[GW (G0W0 from PBE)] Janus SnSSe in P3m1: theoretical minimum direct band gap = 1.815 eV
[PBEsol] GeHfO8Si2 in Pmmm, No. 47: m_h* (harmonic average over directions) = 1.719 m_0
[r2SCAN] N6Nb2Ta3V in P3, No. 143: formation enthalpy = -1.30 eV per atom
[MACE-MPA-0 (machine-learned potential)] CHfN2Ta2 in P-3m1, No. 164: bulk elastic modulus = 300 GPa